Computed values

Pt3Pd13 (space group Amm2) by PBEsol -> density of states within about 0.4 eV of the Fermi level 1.648 states/eV per atom